At the rev-vdW-DF2//r²SCAN+rVV10 level, the reaction Mo(MeCp)(CO)2(NO) → Mo(MeCp)(CO)2(NO)* (between the inhibitors; Mo(MeCp)(CO)2(NO) = dicarbonyl(methylcyclopentadienyl)(nitrosyl)molybdenum) at a full inhibitor layer of butanethiol (bound by BuSH → C4H9S* + ½ H2; 6.1 per nm²), less one molecule per cell, on bare W(110) (1.48 nm² cell) (remark: not checked against measurements; the reference layer relaxed to a lower form) shows a reaction energy (from the separated reactants to the adsorbed products) of -1.58 eV.